We ran optB88-vdW//rev-vdW-DF2 on the elementary step cyclo[C(C(CH$_2$)$_2$)CHCHC(CH$_3$)CHCH]* -> cyclo[C(C(CH$_2$)$_2$)CCHC(CH$_3$)CHCH]* + H* on the Ru(10$\bar{1}$5) surface (remark: the same calculation in rev-vdW-DF2 missed its lab check) and found that its E$_{TS}$ − E$_{IS}$, with the adsorbed reactant as initial state is 0.76 eV.
When Mo(OH)Cl$_4$* dissociation to MoCl$_4$* and OH* on the silicon-terminated hexagonal MoSi$_2$(10$\bar{1}$1) surface is calculated with rev-vdW-DF2 (remark: this method missed its lab check; the surface itself rearranges), the E$_{TS}$ − E$_{IS}$, with the adsorbed reactant as initial state is 0.73 eV.
When the dissociation of adsorbed OBO into adsorbed BO and O on Ir(211) is calculated with RPBE//rev-vdW-DF2 (remark: the barrier may be too low, as DFT didn't follow the whole path), the E$_{TS}$ − E$_{IS}$, with the adsorbed reactant as initial state is 1.33 eV.
When the reaction Cu(hfac)* → Cu(CF3C(O)CC(CF3)O)* + H* on Al-terminated θ-CuAl2(001) (hfac: hexafluoroacetylacetonate) is calculated with optB88-vdW//rev-vdW-DF2 (remark: the same calculation in rev-vdW-DF2 missed its lab check; the barrier may be too low, as DFT didn't follow the whole path), the E$_{TS}$ − E$_{IS}$, with the adsorbed reactant as initial state is 2.18 eV.
We ran RPBE//rev-vdW-DF2 on the reaction CH3CH(CH2)OH* → CH3C(CH2)OH* + H* on Co(0001) and found that its E$_{TS}$ − E$_{IS}$, with the adsorbed reactant as initial state is 0.44 eV.
We ran r2SCAN+rVV10//rev-vdW-DF2 on the elementary step Al(CH3)Cl2* + * → AlCl2* + CH3* on Al-terminated Al3Ti(110) (remark: the same calculation in rev-vdW-DF2 missed its lab check; the top lies below the separated reactants or products) and found that its E$_{TS}$ − E$_{IS}$, with the adsorbed reactant as initial state is 0.34 eV and its saddle-point energy with respect to the gaseous reactant is -1.53 eV.
When the reaction SiH$_3$CH$_3$* → CH$_3$* + SiH$_3$* on Ru/Si-terminated CsCl-type RuSi(110) is calculated with rev-vdW-DF2 (remark: this method missed its lab check; it probably has a faster way to split), the E$_{TS}$ − E$_{IS}$, with the adsorbed reactant as initial state is 1.39 eV and the saddle-point energy with respect to the gaseous reactant is -0.26 eV.
We ran r2SCAN+rVV10//rev-vdW-DF2 on the bond-breaking step that turns adsorbed CH$_3$F into adsorbed CH$_3$ plus fluorine adatom on Al/Ni-terminated NiAl(110) (remark: the same calculation in rev-vdW-DF2 missed its lab check) and found that its E$_{TS}$ − E$_{IS}$, with the adsorbed reactant as initial state is 0.74 eV and its saddle-point energy with respect to the gaseous reactant is 0.44 eV.
When cyclo[CH(SiI$_3$)CHCHCHCH](ads) → C5H5(ads) + SiI$_3$(ads) over Si-terminated CoSi$_2$ (111) is calculated with rev-vdW-DF2 (remark: this method missed its lab check), the E$_{TS}$ − E$_{IS}$, with the adsorbed reactant as initial state is 1.01 eV and the saddle-point energy with respect to the gaseous reactant is -0.13 eV.
We ran rev-vdW-DF2 on the reaction CH2NH* → CH2N* + H* on N-terminated ε-TaN(10-11) (remark: this method missed its lab check) and found that its E$_{TS}$ − E$_{IS}$, with the adsorbed reactant as initial state is 1.50 eV and its saddle-point energy with respect to the gaseous reactant is -1.83 eV.
When the reaction cyclo[CH(SiI)CHCHCHCH]* → cyclo[CH(Si)CHCHCHCH]* + I* on Si-terminated Mo$_3$Si(110) is calculated with r2SCAN+rVV10//rev-vdW-DF2 (remark: the same calculation in rev-vdW-DF2 missed its lab check), the E$_{TS}$ − E$_{IS}$, with the adsorbed reactant as initial state is 0.41 eV.
We ran optB88-vdW//rev-vdW-DF2 on the bond-breaking step that turns adsorbed CH$_3$CH(CH$_2$)CH$_3$ into adsorbed CH$_3$C(CH$_2$)CH$_3$ plus hydrogen adatom on Al/Ir-terminated IrAl(110) (remark: the same calculation in rev-vdW-DF2 missed its lab check) and found that its E$_{TS}$ − E$_{IS}$, with the adsorbed reactant as initial state is 0.55 eV.
When decomposition of adsorbed CH$_3$CO to adsorbed CH$_3$ and adsorbed CO on the Mo(321) surface is calculated with optB88-vdW//rev-vdW-DF2 (remark: the same calculation in rev-vdW-DF2 missed its lab check), the E$_{TS}$ − E$_{IS}$, with the adsorbed reactant as initial state is 1.24 eV.
We ran r2SCAN+rVV10//rev-vdW-DF2 on the conversion of adsorbed cyclo[CCHCHCHCH] into adsorbed CHCHCHCHC on the Si-terminated (011) face of PtSi (axis order b < a < c) (remark: the same calculation in rev-vdW-DF2 missed its lab check) and found that its E$_{TS}$ − E$_{IS}$, with the adsorbed reactant as initial state is 2.19 eV.
When SiHF* → SiH* + F* on the Si-terminated Mo$_5$Si$_3$(110) surface is calculated with rev-vdW-DF2 (remark: this method missed its lab check), the E$_{TS}$ − E$_{IS}$, with the adsorbed reactant as initial state is 0.81 eV.
When Rh(CH$_2$CHCH$_2$)$_3$* → Rh(CH$_2$CHCH$_2$)$_2$* + CH$_2$CHCH$_2$* on Rh(111) precovered with 10.2 O atoms/nm² (1.57 nm² cell) is calculated with optB88-vdW//rev-vdW-DF2 (remark: the same calculation in rev-vdW-DF2 missed its lab check on clean surfaces' barriers; the path may rise further; only an estimate, as no saddle converged), the E$_{TS}$ − E$_{IS}$, with the adsorbed reactant as initial state is 0.13 eV.
We ran rev-vdW-DF2 on the reaction W(CO)6* → W(CO)5* + CO* on W(110) (remark: this method missed its lab check; the path may rise further; only an estimate, as no saddle converged) and found that its E$_{TS}$ − E$_{IS}$, with the adsorbed reactant as initial state is 0.38 eV and its saddle-point energy with respect to the gaseous reactant is 0.00 eV.
We ran r2SCAN+rVV10//rev-vdW-DF2 on decomposition of adsorbed CH$_3$C(CH)CH$_2$ to adsorbed CH$_3$CCH and adsorbed CH$_2$ on the Cu(111) surface (remark: the same calculation in rev-vdW-DF2 missed its lab check) and found that its E$_{TS}$ − E$_{IS}$, with the adsorbed reactant as initial state is 1.52 eV.
When SiHBr$_2$* → SiHBr* + Br* on the Si/Ti-terminated C54-TiSi$_2$(131) surface (lattice parameters a < b < c) is calculated with optB88-vdW//rev-vdW-DF2 (remark: the same calculation in rev-vdW-DF2 missed its lab check), the E$_{TS}$ − E$_{IS}$, with the adsorbed reactant as initial state is 0.03 eV.
We ran RPBE//rev-vdW-DF2 on Ti(CH$_3$)Cl(ads) → TiCl(ads) + CH$_3$(ads) on γ-TiAl(110) with Al termination (remark: may include the slab's own magnetism) and found that its E$_{TS}$ − E$_{IS}$, with the adsorbed reactant as initial state is 0.95 eV.
We ran optB88-vdW//rev-vdW-DF2 on the reaction Al(N(CH3)2)2Cl* → Al(N(CH3)2)2* + Cl* on Al-terminated Al3Ta(110) (remark: the same calculation in rev-vdW-DF2 missed its lab check; the top lies below the separated reactants or products) and found that its E$_{TS}$ − E$_{IS}$, with the adsorbed reactant as initial state is 0.63 eV and its saddle-point energy with respect to the gaseous reactant is -2.50 eV.
We ran optB88-vdW//rev-vdW-DF2 on Al(CH$_3$)$_3$F* → Al(CH$_3$)$_2$F* + CH$_3$* on Al-terminated RuAl(100) (remark: the same calculation in rev-vdW-DF2 missed its lab check; the saddle has no imaginary mode on a rigid slab) and found that its E$_{TS}$ − E$_{IS}$, with the adsorbed reactant as initial state is 0.06 eV.
We ran optB88-vdW//rev-vdW-DF2 on the reaction SiOC(CH3)(CHC(CH3)(O))* → acac* + Si* on Si-terminated IrSi(011) (axes b < a < c) (acac: acetylacetonate) (remark: the same calculation in rev-vdW-DF2 missed its lab check) and found that its E$_{TS}$ − E$_{IS}$, with the adsorbed reactant as initial state is 1.01 eV.
When the dissociation of adsorbed Cp into cyclo[CCHCHCHCH]* and H* on the Ni/Si-terminated NiSi(111) surface is calculated with r2SCAN+rVV10//rev-vdW-DF2 (remark: the same calculation in rev-vdW-DF2 missed its lab check), the E$_{TS}$ − E$_{IS}$, with the adsorbed reactant as initial state is 1.68 eV.